First-principles data

r2SCAN predicts that tetragonal ScZr₂Ga₂ (P4/mbm) has a net magnetic moment of 0.21 μB/atom.
the study of adsorption in HSE06 (starting from r2SCAN's structures) gives the (100) skutterudite NiSb₃ surface an adsorption energy of OH by HSE06 of 0.16 eV, an adsorption energy of Cl by HSE06 of -0.53 eV and an adsorption energy of Cl less that of OH by HSE06 of -0.681 eV.
HSE06 predicts that rhombohedral Ca₂Hf₇O₁₆ (R3̄) has a calculated band gap of 5.99 eV.
r2SCAN predicts that hexagonal CuSe has a formation energy of -0.18 eV/atom. Experimentally, it has a formation enthalpy of -40 kJ/mol (hexagonal).
r2SCAN predicts that tetragonal ThRh₂In₂ (P4/nmm) has a volume of 21.4 Å³/atom.
r2SCAN+rVV10 gives orthorhombic CsMgScTe₃ (Cmcm) a net magnetic moment of 0.00 μB/atom.
r2SCAN+U gives orthorhombic Ni₅GeO₄(BO₃)₂ (Pnma) a shear modulus of 88 GPa and a Young's modulus of 230 GPa.
r2SCAN+U gives the (113̄) monoclinic Tb₂NiMnO₆ surface (P2₁/c) a surface energy of 1.58 J/m2.
r2SCAN gives tetragonal Y₄As₃S (I4/mmm) a volume of 23.8 Å³/atom.
the study of a defect in HSE06 (with r2SCAN's lattice and size correction) gives a H interstitial defect in antifluorite Mg₂C a defect's donor level by HSE06, below the conduction-band bottom of 0.04 eV, a defect's acceptor level by HSE06, above the valence-band top of 1.35 eV, a defect's deepest level by HSE06, from the nearer band edge of 0.04 eV and a formation energy of interstitial H⁺ at the valence-band top, from H2 gas, by HSE06 of 0.00 eV.
r2SCAN gives FePdSb6 (C2/m) a calculated band gap of 0.00 eV.
HSE06 gives SrMg2Ga2N4 (Cm) a volume of 12.8 Å³/atom.
a search for surface states (r2SCAN) gives defect chalcopyrite ZnAl₂Te₄ (remark: may differ on a face or cut of like energy) a calculated reach of empty surface states into the gap of 0.00 eV, a calculated reach of filled surface states into the gap of 0.65 eV and a calculated part of the gap that surface states fill of 0.65 eV.
r2SCAN+rVV10 gives the (011) surface of Pb23SnO24 (Amm2) a surface energy of 0.46 J/m2.
an optimally tuned hybrid (PBE-based, with a spin-orbit correction) predicts that petedunnite (CaZnSi2O6) (C2/c) has a calculated excess of the least direct gap over the band gap, by the optimally tuned hybrid of 0.20 eV.
r2SCAN gives the (001) tetragonal Bi₂PdO₄ surface (P4/ncc) a surface energy of 0.50 J/m2.